Calculated properties

Ca3ScAlSb4 [C2/m] by DFT (r2SCAN) => density 4.32 g/cm³, energy above competing phases 56 meV/atom, cohesive energy 3.66 eV/atom